DFT results

crystal; space group; functional; partial DOS of La 5d states at EF per eV and La atom; partial DOS of La 4f states at EF per eV and La atom; partial DOS of Pd 4d states at EF per eV and Pd atom; partial DOS of Au 5d states at EF per eV and Au atom
Au3Pd2La; P6/mmm; r2SCAN; 0.43; 0.056; 0.087; 0.054